W3O8 [Pbam] by r2SCAN+U → maximum local magnetic moment 0.60 μ_B, μ_0M 0.00 T, absolute spin polarisation at the Fermi level 0.00 %, magnetic energy difference ΔE = E_other − E_FM (lowest-energy other order) -52 meV per magnetic atom
Zn2GaPN4 [I-4], P on N's site by the study of a defect (r2SCAN, against HSE06's band edges) → defect formation enthalpy at mid-gap E_F under the growth conditions most favourable to the defect 2.42 eV, ΔH_f of the defect at E_F = E_VBM + E_g/2 on its energetically preferred site, in its most favorable growth limit 2.42 eV
Cs2KSb2Br9 [P-3m1] by r2SCAN+rVV10 → ρ_calc 4.16 g/cm³, formation energy ΔE_cp relative to the most competing phases 18 meV per atom, cohesive energy (E_coh) 2.83 eV/atom
tetragonal ZnCaSi2P4 [I-4] by r2SCAN meta-GGA → ΔE_f -0.5 eV/atom
(01-15) η-Hf3N2 surface [R-3m] by r2SCAN meta-GGA (remark: on (01−15), with the saddle 0.15 eV below the gas) → activation barrier E_a for dissociative adsorption of H2(g) calculated with the r2SCAN functional 0 eV
(121) olivine-type Mg2GeSe4 surface by r2SCAN meta-GGA → surface energy γ 0.4 J m-2
(310) monoclinic Sb2TeS6 surface [C2/m] by r2SCAN+D4 (remark: perhaps lowered by a distortion) → surface energy γ 0.2 J m-2
Ruddlesden–Popper Sr3Ti2O7 [I4/mmm] by HSE06 hybrid DFT → calculated minimum direct energy gap 3.73 eV, calculated band gap with SOC 3.44 eV; vs lab value: band gap 3.2 eV (layered perovskite)
tetragonal ReMo3Ti4Cu24Se32 [I-42m] by r2SCAN meta-GGA → K_0 37 GPa
monoclinic In5ZnLu6O18 [Cm] by r2SCANh (remark: the magnetic order is undecided) → net spin moment 0.0 μB/atom
rhombohedral Co3Sr2O8 [R-3m] by r2SCAN meta-GGA → calculated minimum direct energy gap 0.70 eV
ZrTiN2 [R-3m], (10-14) surface by r2SCAN meta-GGA → ΔE_F* (r2SCAN) -2.441 eV
(105) orthorhombic Th5As4Se surface [Immm] by r2SCAN meta-GGA → r²SCAN adsorption energy E_ads of molecularly adsorbed NH3 -1.01 eV
tetragonal Cd3CaO4 [I4/mmm] by HSE06 hybrid DFT → calculated bandgap energy 1.5 eV
cubic Ba4LiB3N6 [Im-3m] by r2SCAN meta-GGA → shear modulus G 30 GPa, Young modulus 78 GPa
GdBiTe3 [R3m] by r2SCAN+rVV10 (remark: the magnetic order is undecided) → net spin moment 1.4 μB/atom
cubic PrRbB12 [Fm-3m], neon in an interstitial position by r2SCAN meta-GGA (remark: 4f moments left out) → E_b of one added Ne atom -3.46 eV, relaxation volume of one Ne interstitial 11.0 Å³, M_tot(host cell + one Ne atom) − M_tot(host cell) 0.00 μ_B
monoclinic TaMg2N3 [C2/m] by r2SCAN meta-GGA → volume 10 A^3/atom
U2Rh3Ge5 [Cmc21] by r2SCAN meta-GGA → surface energy of the most stable facet and termination 1.00 J m-2, Φ (lowest-energy face, lowest-energy termination) 4.40 eV
tetragonal Sn4PbTe5 [I4/mmm] by the study of doping limits (r2SCAN+rVV10, against HSE06's band edges) → n-type doping limit below the CBM 0.333 eV, p-type Fermi-level pinning energy above the valence-band maximum -0.85 eV
Ti4As2O11 [C2/c], face: (0 0 1) by a search for surface states (r2SCAN) (remark: may differ on a face or cut of like energy) → calculated electronic gap of the surface 2.55 eV
tetragonal RhLiGe4 [I4/mcm] by r2SCAN+rVV10 → K_0 95 GPa
triclinic SnHgAg2Se3S [P1] by r2SCAN meta-GGA → ε_∞ (r2SCAN) 9.26
ilmenite TiFeO3 by HSE06 hybrid DFT → ΔE_f -2.6 eV/atom; vs lab value: formation enthalpy -1246.4 kJ/mol, or -2.5836 eV/atom (298 K)